Calculated properties

When CaH2CdO2Cl2 (P3m1) is calculated with HSE06 hybrid DFT, the average electron effective mass is 0.47 m0.
We ran PET-OMat-S (machine-learned potential) on V3TiC2Ge2 (P3m1, No. 156) and found that its Hill-averaged shear modulus GH is 109.2 GPa, its E_VRH is 270.7 GPa, its elastic modulus C11 is 295.2 GPa, its elastic modulus C12 is 106.3 GPa, its elastic modulus C13 is 114.1 GPa and its elastic modulus C33 is 297.2 GPa.
We ran DFT (PBEsol) on Sr2CaInN (P4/mmm, No. 123) and found that its computed band gap Eg is 0.0 eV.
We ran HSE06 hybrid DFT on Cs2SnF6 (P-3m1, No. 164) and found that its cell volume per atom is 20 Å³ per atom.